DFT results

When Ca/Si co-doped rocksalt GaN with 8.33% Ca and 8.33% Si on the cation sites (stress-free, one quasi-random Ga40Ca4Si4N48 cell) is calculated with DFT-PBEsol (remark: not checked against measurements), the lattice constant a is 4.270 Å.
We ran RPBE//rev-vdW-DF2 on N<sub>2</sub>H<sub>4</sub>* + F* → NH<sub>2</sub>NH* + HF* on the N-terminated ε-TaN(10-11) surface (remark: a reactant or product has no intact minimum) and found that its E<sub>TS</sub> − E<sub>IS</sub>, with the reactants adsorbed separately as the initial state is 1.67 eV.
When P21/c monoclinic ZrO<sub>2</sub> with 6.25% Gd and 3.12% Si cation-site substitution and 1.56% compensating O-site vacancies (stress-free, one quasi-random Zr29Gd2SiO63 cell) is calculated with DFT-PBEsol (remark: not checked against measurements), the minimum pseudocubic lattice parameter is 5.156 Å, the median of the three pseudocubic lattice parameters is 5.203 Å and the longest edge of the pseudocubic cell is 5.340 Å.
When layered hexagonal (held flat) AlN with In on 16.7% of the cation sites (clamped to the wurtzite phase's (0001) plane at -1% biaxial strain, one quasi-random Al40In8N48 cell) is calculated with r2SCAN+rVV10, the Al effective coordination number is 3.2, the mean interatomic distance from Al to its bonded neighbors is 1.796 Å, the In effective coordination number is 3.5, the mean interatomic distance from In to its bonded neighbors is 2.023 Å, the N effective coordination number is 3.1 and the mean interatomic distance from N to its bonded neighbors is 1.813 Å.
When the Al(111) surface carrying 10.9 adsorbed hydrogen atoms per nm², with no termination before adsorption (0.83 nm² cell) is calculated with r2SCAN+rVV10 (remark: a rebuilt layer, which a real surface needn't reach), the mean Bader charge of added H bonded to 2 Al is -0.88 e and the ⟨d(H–Al)⟩ for added H bonded to 2 Al is 1.780 Å.
When nitrogen incorporated in place of oxygen in the amorphous InGaZnO<sub>4</sub> network (at an O site originally bonded to Ga at 1.83 Å, Ga at 1.85 Å, Zn at 1.96 Å) is calculated with hybrid DFT (HSE06) (remark: a learned potential made the glass; not checked against measurements, and a related check on crystals missed; a single hole may be bound too weakly; one site in one model), the (0/+) defect level below the bottom of the conduction band is 1.36 eV, the (-/0) defect level below the bottom of the conduction band is 0.55 eV, the (0/+) defect level above the top of the valence band is 1.21 eV and the (-/0) defect level above the top of the valence band is 2.02 eV.
We ran DFT-PBEsol on the band of the Ge-H stretch of GeH bonded to three Ge (3 modes per cell) at the reacting site after the step O-H* + HfCl4 → O-HfCl3* + HCl on Ge(100)-(2×1) surface made up of H–Ge–Ge–OH dimers with all OH groups on one side of the row (1.3 nm² cell) (remark: not checked against measurements; the product may have lower forms) and found that its integrated IR absorption intensity per cell, polarised along the surface normal is 21 km/mol.
When CCHCHCHC(C)CC adsorbed on Mo(321) is calculated with r2SCAN+rVV10//rev-vdW-DF2 (remark: the same calculation in rev-vdW-DF2 missed its lab check), the reaction energy of formation from gaseous CH<sub>4</sub> and gaseous H<sub>2</sub> is 7.79 eV.
We ran TASK on r2SCAN geometries on heavily tantalum-doped β-Ga<sub>2</sub>O<sub>3</sub> (C2/m) with dopants occupying 8.33% of the gallium sites (3.2×10²¹ atoms/cm³) (periodic array of neutral dopants, site beside 6 O, at the undoped r2SCAN lattice, no spin-orbit coupling) (remark: the same calculation in HSE06 missed its lab check; dopant states pin the Fermi level, so the carrier count is an estimate) and found that its calculated change in the gap between the host-like VBM and CBM on doping is 0.138 eV.
When H<sub>2</sub>O/porous graphene (one molecule, free-standing sheet, fused two-ring C10 unit removed, 8 rim atoms with one H each) is calculated with rev-vdW-DF2 on r2SCAN+rVV10 geometries (remark: r2SCAN+rVV10 missed its lab check on the few such cases measured; partly strain, at r2SCAN+rVV10's lattice constant; only a gas that has settled in a well meets a barrier), the saddle-point energy for passage through the sheet, referenced to the gas phase is -0.052 eV.
We ran r2SCAN on r2SCAN+rVV10 geometries on 2H-WS<sub>2</sub>:Nb (P63/mmc, [Nb] = 7.7×10²⁰ cm⁻³, 4.17% of W sites) (bulk layered crystal, periodic array of neutral dopants, at the undoped r2SCAN+rVV10 lattice, no spin-orbit coupling) (remark: the same calculation in HSE06 missed its lab check) and found that its Drude effective mass for an equal density of holes in the rigid bands of the undoped host is 0.791 m_0 and its unscreened plasma energy E<sub>p</sub> for an equal density of holes in the frozen band structure of the undoped crystal is 1.16 eV.
We ran DD-PBE0 on a single N-for-O substitution in an amorphous oxide with cation composition In:Ga:Zn = 5:1:6 (at an O site originally bonded to Ga at 1.84 Å, In at 2.06 Å, In at 2.16 Å) (remark: a learned potential made the glass; not checked against measurements, and a related check on crystals missed; a single hole may be bound too weakly; one site in one model) and found that its (0/+) defect level below the bottom of the conduction band is 1.45 eV, its (-/0) defect level below the bottom of the conduction band is 1.01 eV, its (0/+) defect level above the top of the valence band is 1.52 eV and its (-/0) defect level above the top of the valence band is 1.96 eV.